First-principles data

| compound | space group | case | functional | remark | surface energy [J/m²] | expt. |
|---|---|---|---|---|---|---|
| AlMo₃ | Immm, orthorhombic | (010) surface, 8.8 Å film | revPBE | doubtful: it includes the strain energy of another functional's geometry | 2.28 | - |
| PtTiSiGe | Pmn2₁, orthorhombic | (100) surface, 3.6 Å film | r²SCAN | doubtful: it includes the strain energy of another functional's geometry | 1.38 | - |
| hafnium zirconate | Pmmn, orthorhombic | (100) surface, 3.6 Å film | GGA-PBEsol | - | 0.99 | - |
| Al₂Zn | Immm, orthorhombic | (001) surface, 8.5 Å film | GGA-PBEsol | - | 1.07 | - |
| ZnCdTe₂ | P3m1, trigonal | (112̄0) surface, 4.5 Å film | SevenNet-l3i5 (machine-learned potential) | - | 0.12 | - |
| ZnMgSe₂ | P6₃mc, hexagonal | (101̄0) surface, 3.6 Å film | GGA-PBE | - | 0.28 | - |
| α-cristobalite silicon(IV) oxide | - | (001) surface, 8.9 Å film | BKS (force field) | - | 3.12 | SiO2 (phase not stated): mean surface energy 0.307 J/m² (silica) |
| CdGePAs | R3m, rhombohedral | (112̄0) surface, 8.1 Å film | GGA-PBE | doubtful: it includes the strain energy of another functional's geometry | 0.18 | - |
| TaHfSi | Amm2, orthorhombic | (010) surface, 5.3 Å film | GGA-PBE | - | 2.11 | - |
| NiAs-type nickel monoselenide | - | (101̄0) surface, 9.5 Å film | r²SCAN | - | 0.53 | - |
| WGeSi | Cmcm | (001) surface, 4.6 Å film | LDA | - | 2.20 | - |
| face-centered cubic gold | - | (111) surface, 9.4 Å film | PET-MAD-S 1.6 (machine-learned potential) | - | 0.84 | Au (Fm-3m): mean surface energy 1.37 J/m² (measurement temperature uncertain) |
| NiAs-type magnesium telluride | - | (101̄0) surface, 18.1 Å film | GGA-PBEsol | - | 0.51 | - |
| ZrPtSi | Pnma | (001) surface, 11.3 Å film | MACE-MPA-0+D3(BJ) (machine-learned potential) | - | 2.81 | - |
| CuSc₂GeN₄ | P6̄m2, hexagonal | (112̄0) surface, 8.5 Å film | GGA-PBE | doubtful: it includes the strain energy of another functional's geometry | 0.66 | - |
| PtSeTe | Cm, monoclinic | (010) surface, 3.9 Å film | GGA-PBEsol | - | 0.58 | - |
| SnGe₄SeTe₄ | R3m, rhombohedral | (112̄0) surface, 6.3 Å film | TPSS | doubtful: it includes the strain energy of another functional's geometry | 0.34 | - |
| In₂Pd | I4/mmm, tetragonal | (010) surface, 9.1 Å film | GGA-PBEsol | - | 0.83 | - |
| aluminium nitride | F4̄3m, cubic | (110) surface, 6.2 Å film | SevenNet-l3i5 (machine-learned potential) | - | 2.23 | - |
| Pd₃Ti₂ | Cmcm, orthorhombic | (001) surface, 4.6 Å film | r²SCAN | doubtful: it includes the strain energy of another functional's geometry | 1.64 | - |
| PtCu | C2/m | (100) surface, 6.6 Å film | GGA-PBEsol | - | 2.14 | - |
| TiMoC₂ | P6̄m2, hexagonal | (112̄0) surface, 7.1 Å film | SevenNet-0 (machine-learned potential) | - | 1.71 | - |
| lithium iron arsenide | P4/nmm, tetragonal | (100) surface, 5.6 Å film | SevenNet-l3i5 (machine-learned potential) | - | 0.95 | - |
| GeSc2SeTe3 | Imm2 | (010) surface, 8.7 Å film | r²SCAN | - | 0.32 | - |